{"formula": "triclinic Ag(AsF6)2", "sg": "P-1", "xc": "r2SCAN+rVV10", "mean Ag spin moment together with the spin it induces in its surroundings [Bohr magnetons]": 1}
{"formula": "rhombohedral magnesium orthotellurate", "sg": "R3", "xc": "DFT-r2SCAN", "mean atomic volume [Å³ per atom]": 10.6}
{"formula": "orthorhombic FrMgCoF6", "sg": "Imma", "xc": "r2SCAN+U", "mean atomic volume [Å³ per atom]": 15.3}
{"formula": "tetragonal Ba2Cu3O4Br2", "sg": "I4/mmm", "xc": "r2SCAN+U", "4p orbital population per Br atom (occupied states)": 5.7, "barycentre of the filled part of the Br 4p band referenced to the valence band edge Ev [eV]": -2.74}